Calculated properties

DFT (r2SCAN) run on BaPd2In2 (space group I4/mmm) finished: interband ε2 (3 eV) = 6.5, interband ε2 (5 eV) = 4.4
DFT (r2SCAN) run on NbPt₆Y (space group P4/mmm) finished: interband ε2 (0.5 eV) = 20, interband ε2 (0.75 eV) = 22, interband ε2 (1 eV) = 31, interband ε2 (1.25 eV) = 32, interband ε2 (1.5 eV) = 32, interband ε2 (2 eV) = 35